Within PBEsol, diffusion of the Mo vacancy along the (112)[1-10] symmetric tilt grain boundary in C11b MoSi2 (remark: not checked against measurements) is found to have a defect segregation energy, E$_{seg}$, from the MoSi$_2$ bulk to the boundary (negative for attraction) of -1.01 eV.

Within RPBE, diffusion of the pair of substitutional P and a vacancy on Si sites along the coincidence interface of tetragonal MoSi2(110) with Si-terminated 3C-SiC(111) (matched at 4:9 surface cells, rotated by 0.1°, SiC strained by -2% and -2.3%) (remark: the same calculation in r2SCAN missed its lab check; an idealized interface) is found to have a defect segregation energy, E$_{seg}$, from the MoSi$_2$ bulk to the boundary (negative for attraction) of -0.81 eV.